Calculated properties

Compound  Symmetry  Theory  Average net Bader charge per Au atom [e]  Average net Bader charge per Ge atom [e]
Au$_3$Ge$_2$  Cmcm, orthorhombic  r2SCAN  -0.33  0.49